half-Heusler MgPdSb (space group F-43m) was studied in r2SCAN, where its density equals 6.72 g/cm³, its energy above competing phases equals -52 meV/atom, its cohesive energy equals 3.45 eV/atom and its states at Fermi level equals 0.40 per eV per atom.
Within r2SCAN, Nb2Mn3Ni (space group P6_3/mmc) is found to have a volume of 14.2 Å³ per atom.
Within r2SCAN, FeNi7 (space group Fm-3m) is found to have a bulk modulus of 215 GPa.
TaNiPt2 (space group I4/mmm) was studied in r2SCAN, where its calculated band gap equals 0.00 eV.
Dy3S4 (space group I-43d) was studied in r2SCAN (remark: 4f levels left out), where its calculated band gap equals 0.00 eV.
Within r²SCAN+U, CaMn3V4O12 (space group C2/m) is found to have a bulk modulus of 211 GPa.
TiV2O4 (space group Fd-3m) was studied in r²SCAN+U, where its largest atomic moment equals 2.13 μB, its magnetisation equals 0.00 T and its lead of parallel spins over the best other order equals -210 meV per magnetic atom.
The (001) surface plane of wollastonite-1A (monocalcium silicate) was studied in r2SCAN, where its ionization potential equals 6.09 eV.